Calculated properties

When Ge substituting for C (site 4 of 6) in Zr2Ta2AlC3 (P3m1) (1 in 24) is calculated with PBEsol, the substitution energy E_sub is 3.87 eV.
We ran PBEsol on AgB2Ba2S6 (C2/m) and found that its density of states within about 0.4 eV of the Fermi energy is 0.144 states/eV per atom.
We ran LDA on WMoS3Te (Cm) (remark: doubtful: it includes the strain energy of another functional's geometry) and found that its enthalpy of formation is -0.84 eV atom⁻¹.
When a neutral Ga vacancy defect (VGa) (site 3 of 3) in As2Ga3In2P3 (R3m) (40-atom supercell, elemental reference states) is calculated with PBEsol (remark: doubtful), the formation energy E_f is 3.83 eV.